Simulation summary

[r²SCAN] CuSn (Cmcm): formation energy = 0.1 eV/atom
[r2SCAN+rVV10] BiGeS4 (P-1): formation energy = -0.4 eV/atom
[r²SCAN] Mn2GeO4 (I-42d): formation energy = -1.9 eV/atom
[r²SCAN] Al2B2Mn4Mo2Zn3 (Cmmm): formation energy = -0.3 eV/atom
[r²SCAN] BiIr5 (P21/m): formation energy = 0.0 eV/atom
[r2SCAN+U] CrF8V (P-1): formation energy = -2.9 eV/atom
[r²SCAN] FeGeRuV (F-43m): formation energy = -0.3 eV/atom
[r2SCAN+rVV10] PdTeO4 (P2/m): formation energy = -0.8 eV/atom
[r²SCAN] AlO3Rh (R-3): formation energy = -2.0 eV/atom
[r²SCAN] TmB12C2 (Immm): formation energy = -0.2 eV/atom
[r²SCAN] Ba2CrMn3P4 (P42/mcm): formation energy = -1.0 eV/atom
[r2SCAN+rVV10] MgP5PtSc3 (Cmcm): formation energy = -1.3 eV/atom
[r²SCAN] InLiRb4Sn3 (Cc): formation energy = -0.4 eV/atom
[r2SCAN+rVV10] Au2ISb (P-3): formation energy = 0.0 eV/atom
[r²SCAN] PdRh2Si3 (P21/c): formation energy = -0.8 eV/atom
[r2SCAN+rVV10] CuGa2PS2 (I-4m2): formation energy = -0.6 eV/atom
[r2SCAN+rVV10] ordered PbZr0.25Ti0.75O3 (I4mm): formation energy = -2.6 eV/atom
[r2SCAN+rVV10] Ag2CuO4P (P-1): formation energy = -1.3 eV/atom
[r²SCAN] In2MoO3 (P3): formation energy = -1.5 eV/atom
[r2SCAN+rVV10] K3Sb2Sm (P-3m1), nonmagnetic calculation: formation energy = -0.6 eV/atom
[r2SCAN+U] FeV(BO3)2 (P312): formation energy = -2.3 eV/atom
[r2SCAN+U] BaFe2O6Ti (Cm): formation energy = -2.5 eV/atom
[r2SCAN+rVV10] PtTe4Ti2 (R-3m): formation energy = -0.6 eV/atom
[r2SCAN+rVV10] Sn(OH)Br (P21/m): formation energy = -1.1 eV/atom
[r²SCAN] GdSc3O6 (R-3m): formation energy = -3.6 eV/atom
[r2SCAN+rVV10] H2O14PdS4 (P21/c): formation energy = -1.2 eV/atom
[GGA-PBEsol] Ga3Ni5Sc8 (Pm-3m): formation energy = -0.5 eV/atom
[r2SCAN+rVV10] CsCl-type cobalt monosilicide: formation energy = -0.4 eV/atom; vs experiment: CoSi (FeSi type, P213): formation enthalpy = -24 kcal/mol
[r2SCAN+U] Ge2O5Ti2 (P21): formation energy = -2.4 eV/atom
[r²SCAN] Cu2HfNb (R3m): formation energy = -0.1 eV/atom
[r²SCAN] AuIrO4 (P21/c): formation energy = -0.5 eV/atom
[r²SCAN] CoGeMn14 (Pm-3m): formation energy = 0.0 eV/atom